Task: estimate the optB88-vdW//rev-vdW-DF2 result for the reaction NH3* → NH2* + H* on Ru(10-15) precovered with 8.9 O per nm² (1.35 nm² cell) (remark: not checked against measurements; the layer rearranges into a higher form than its reference, and a lower one may exist; the search may have missed a lower arrangement of the layer).
Answer: ΔE of reaction with adsorbates at infinite separation 0.66 eV

Q: What does rev-vdW-DF2 give for the surface reaction CH3CHCH2(ads) + O(ads) → CH2CHCH2(ads) + OH(ads) on Cu(111) (remark: not checked against measurements)?
A: The ΔE of reaction with adsorbates at infinite separation is -0.23 eV.

Q: What does RPBE//rev-vdW-DF2 give for the loss of one Cl atom from adsorbed AlClF2 to the Al/Ni-terminated NiAl(110) surface, leaving AlF2* and Cl* (remark: this method puts whole depositions too far uphill)?
A: The ΔE of reaction with adsorbates at infinite separation is 0.56 eV.

Task: estimate the optB88-vdW//r²SCAN+rVV10 result for the reaction RuCpEt(CO)2 → Ru(C5H5)(CO)2* + Et* (RuCpEt(CO)2 = dicarbonyl(cyclopentadienyl)(ethyl)ruthenium) on clean W(110) (1.13 nm² of surface per supercell) (remark: not checked against measurements).
Answer: annealed-surface reaction energy, separated reactants to adsorbed products -4.68 eV

Q: What does rev-vdW-DF2 give for cleavage of hydrogen from surface-bound SiHI, with SiI and H both staying adsorbed, on CoSi2(111) terminated by silicon (remark: not checked against measurements)?
A: The ΔE of reaction with adsorbates at infinite separation is -0.14 eV.

Task: estimate the optB88-vdW//r²SCAN+rVV10 result for the reaction Ru(tmm)(CO)3 → Ru(tmm)(CO)2* + CO (Ru(tmm)(CO)3 = tricarbonyl(trimethylenemethane)ruthenium) at a full inhibitor layer of trimethoxy(phenyl)silane (bound by SiPh(OMe)3 + H* → SiC8H11O2* + CH4O; 2.1 per nm²), less one molecule per cell, on amorphous SiO2 with 4.1 OH per nm² (1.45 nm² cell) (remark: not checked against measurements; one patch of a glass that a learned potential made; the reference layer relaxed to a lower form; the slab has a lower form).
Answer: energy of the adsorbed products relative to the separated reactants 0.35 eV and reaction energy between isolated reactants and isolated products 0.53 eV

Task: estimate the ωB97M-V//r²SCAN+rVV10 result for the reaction C4H10O3P* + H* → C4H10 + HO3P* at a full inhibitor layer of butylphosphonic acid (bound by BuPO3H2 + OH* → PC4H10O3* + H2O; 5.4 per nm²) on OH-terminated amorphous Al2O3 (7.2 OH nm⁻²) (1.11 nm² of surface per supercell) (remark: r2SCAN+rVV10 missed its lab check on layers' densities and losses; one patch of a glass that a learned potential made; other bonds change too; the slab has a lower form).
Answer: reaction energy before product desorption -1.37 eV, reaction energy including product desorption -1.04 eV and byproduct desorption energy, E_des 0.33 eV

Task: estimate the RPBE//r²SCAN+rVV10 result for the reaction Cl* + H* → HCl(g) (recombinative desorption) at an atom of a step's edge and a top atom bonded to it (Si-Cl and C-H) on H-precovered 4H-SiC(000-1) surface with bilayer steps, bare only where the reaction needs open sites (slab model with a 2.62 nm² lateral cell) (remark: not checked against measurements).
Answer: reaction energy including product desorption 3.19 eV, pre-desorption reaction energy (to adsorbed products) 3.32 eV and E_des (product) -0.13 eV

Q: What does rev-vdW-DF2 give for the reaction Al(C2H5)* → Al* + C2H5* on Al-terminated RuAl(100) (remark: this method puts whole depositions too far uphill)?
A: The ΔE of reaction with adsorbates at infinite separation is -0.23 eV.

Q: What does optB88-vdW//rev-vdW-DF2 give for the reaction cyclo[CH2CH2CH2CH2CH]* → cyclo[CH2CH2CH2CHCH]* + H* on Si-terminated TaSi2(10-12) (remark: not checked against measurements)?
A: The ΔE of reaction with adsorbates at infinite separation is 0.28 eV.

Q: What does optB88-vdW//rev-vdW-DF2 give for CH3F(ads) → CH3(ads) + F(ads) on Ni-terminated δ-Ni2Si(100) (axes b < a < c) (remark: not checked against measurements)?
A: The ΔE of reaction with adsorbates at infinite separation is -1.27 eV.

Task: estimate the r²SCAN+rVV10//rev-vdW-DF2 result for CH3OH(a) → CH3(a) + OH(a) on the platinum (111) surface (remark: not checked against measurements).
Answer: ΔE of reaction with adsorbates at infinite separation 0.08 eV

Task: estimate the optB88-vdW//rev-vdW-DF2 result for the elementary step CHCHCHCCH* → CHCHCHC* + CH* over (Ni,Si)-terminated NiSi(010) indexed with b < a < c (remark: not checked against measurements; the surface itself rearranges).
Answer: ΔE of reaction with adsorbates at infinite separation -0.45 eV

Task: estimate the r²SCAN+rVV10//rev-vdW-DF2 result for the reaction Ta(NH)Br3* → Ta(NH)Br2* + Br* on N-terminated ε-TaN(10-11) (remark: this method puts whole depositions too far uphill).
Answer: ΔE of reaction with adsorbates at infinite separation -1.23 eV

Q: What does r²SCAN+rVV10//rev-vdW-DF2 give for Ti(C6H6)2(ads) → Ti(C6H6)(ads) + C6H6(ads) on TiSi(210) (Si termination, cell axes b < c < a) (remark: this method puts whole depositions too far uphill)?
A: The ΔE of reaction with adsorbates at infinite separation is -0.77 eV.

Q: What does optB88-vdW//rev-vdW-DF2 give for the reaction SiI3N(CH3)2* → SiI2N(CH3)2* + I* on Si-terminated tetragonal MoSi2(112) (remark: not checked against measurements)?
A: The ΔE of reaction with adsorbates at infinite separation is -1.59 eV.

Task: estimate the r²SCAN+rVV10//rev-vdW-DF2 result for the reaction SiHN(C(CH3)(NCH3))(CH3)* → SiN(C(CH3)(NCH3))(CH3)* + H* on Ni(111) (remark: not checked against measurements).
Answer: ΔE of reaction with adsorbates at infinite separation -0.19 eV

Task: estimate the rev-vdW-DF2 result for the reaction Mo(N(CH3)2)* → Mo* + N(CH3)2* on Mo(321) (remark: this method puts whole depositions too far uphill).
Answer: ΔE of reaction with adsorbates at infinite separation -0.37 eV

Task: estimate the rev-vdW-DF2//r²SCAN+rVV10 result for the reaction OH* + benzotriazole → C6H4N3* + H2O on amorphous HfO2 with 6.7 OH per nm² (1.19 nm² cell) (remark: not checked against measurements; one patch of a glass that a learned potential made).
Answer: ΔE, separated reactants → separated products, annealed surface -0.07 eV

Q: What does r²SCAN+rVV10//rev-vdW-DF2 give for cleavage of hydrogen from surface-bound CH3C(CH3)N, with CH3C(CH2)N and H both staying adsorbed, on Al3Ta(110) terminated by aluminum (remark: not checked against measurements)?
A: The ΔE of reaction with adsorbates at infinite separation is 0.69 eV.

Task: estimate the HSE06-D3(BJ)//r²SCAN+rVV10 result for the reaction [C2H5O]* + HfCl4 → Cl* + [C2H5O]HfCl3 at a full inhibitor layer of ethanol (bound by EtOH + OH* → C2H5O* + H2O; 5.6 per nm²), less one molecule per cell, on Cu2O(100) with 5.6 bridging OH per nm² (a model of copper's native oxide) (1.43 nm² cell) (remark: not checked against measurements; in the adsorbed product the ligand only bridges to the surface; other bonds change too).
Answer: energy of the adsorbed products relative to the separated reactants -0.47 eV

Task: estimate the rev-vdW-DF2 result for the surface reaction SiIN(C(CH3)(NCH3))(CH3)(ads) → SiN(C(CH3)(NCH3))(CH3)(ads) + I(ads) on RuSi(110) (CsCl structure type, Ru/Si termination) (remark: not checked against measurements).
Answer: ΔE of reaction with adsorbates at infinite separation 0.11 eV

Task: estimate the r²SCAN+rVV10 result for the reaction As (adatom) + Ge (top layer) → As (top layer) + Ge (adatom) (an adatom's exchange into the top layer) on clean (001) surface of germanium with 2×1 periodicity (slab model with a 2.56 nm² lateral cell) (remark: not checked against measurements).
Answer: reaction energy ΔE -0.03 eV and ΔE_rxn, product at the best site found -0.23 eV

Task: estimate the r²SCAN+rVV10 result for the reaction Be (adatom) + Ga (top layer) → Be (top layer) + Ga (adatom) (an adatom's exchange into the top layer) on clean GaP (110) (slab model with a 1.25 nm² lateral cell) (remark: not checked against measurements).
Answer: reaction energy ΔE -0.76 eV

Task: estimate the rev-vdW-DF2 on r²SCAN+rVV10 geometries result for the reaction Si-O + NH3 → Si-NH2 + H-O of one molecule with one Si-O bond in FSG (SiOF) with 7 at.% F (modeled as Si36F8O68) (one Si–O–Si linkage of 135° picked for low TS energy, reacting bond 1.61 Å, with 1 F and 3 O on the attacked Si and 2 Si on the leaving O) (remark: the same calculation in r2SCAN+rVV10 missed its lab check on reaction energies; the glass is a bond-switching model).
Answer: ΔE_rxn (vs. free molecule + empty glass, negative = favourable) 0.18 eV

Task: estimate the rev-vdW-DF2 result for surface decomposition of NH2* to NH* + H* on the Si termination of tetragonal-phase WSi2(112) (remark: not checked against measurements).
Answer: ΔE of reaction with adsorbates at infinite separation -0.08 eV

Task: estimate the r²SCAN+rVV10//rev-vdW-DF2 result for the reaction of adsorbed hfac with adsorbed NH3 to give adsorbed Hhfac and adsorbed NH2 on Ir(111) (Hhfac: hexafluoroacetylacetone (enol), hfac: hexafluoroacetylacetonate) (remark: not checked against measurements).
Answer: ΔE of reaction with adsorbates at infinite separation 0.28 eV

Task: estimate the r²SCAN+rVV10//rev-vdW-DF2 result for the surface reaction Co(CH3N(CH2)CH2CH2N(CH3)CH3)(ads) → Co(ads) + CH3N(CH2)CH2CH2N(CH3)CH3(ads) on CoAl(110), Al/Co-terminated (remark: this method puts whole depositions too far uphill; the energy of spin polarization is rev-vdW-DF2's; the program warned about an electronic state; the slab's lower magnetic state isn't used).
Answer: ΔE of reaction with adsorbates at infinite separation 0.73 eV

Q: What does r²SCAN+rVV10 give for the reaction Si-H + HF → Si-F + H2 of one molecule with one Si-H bond in hydrogenated a-SiCN containing 39 atom % H (Si36N22C28H54 supercell) (typical-bond average, N = 3) (remark: this method missed its lab check on reaction energies; the glass is a bond-switching model)?
A: The net reaction energy (zero at infinitely separated molecule and glass, byproduct evolved as free gas, exothermic negative) is -1.54 eV.

Q: What does RPBE//rev-vdW-DF2 give for the reaction Ti(N(CH3)2)3(Cp)* + H* → Ti(N(CH3)2)3* + CpH* on Al-terminated Al3Ti(110) (remark: this method puts whole depositions too far uphill)?
A: The ΔE of reaction with adsorbates at infinite separation is -0.62 eV.

Q: What does rev-vdW-DF2 give for the reaction CH3I* → CH3* + I* on Rh(111) (remark: not checked against measurements)?
A: The ΔE of reaction with adsorbates at infinite separation is -1.40 eV.

Task: estimate the r²SCAN+rVV10//rev-vdW-DF2 result for Mo(NH)F2* → MoF2* + NH* on the Mo/N-terminated β-Mo2N(001) surface (remark: this method puts whole depositions too far uphill).
Answer: ΔE of reaction with adsorbates at infinite separation 0.25 eV